{"compound": "amorphous InGaZnO4 of low density (5.24 g/cm³)", "system": "O atom (bonded to 1 In, 1 Ga and 2 Zn; to 1 Ga and 2 Zn without the defect; 2.15 Å from the defect) at an O vacancy (charge 0; the missing O was bonded to 2 Ga and 1 Zn; nearest metals Ga at 1.5 Å, Ga at 1.6 Å, Zn at 1.9 Å, Zn at 3.1 Å and Ga at 3.7 Å)", "method": "r2SCAN", "remark": "such values missed their lab check; a learned potential made the glass", "¹⁷O quadrupolar coupling constant C_Q [MHz]": 3.18, "EFG tensor asymmetry": 0.55}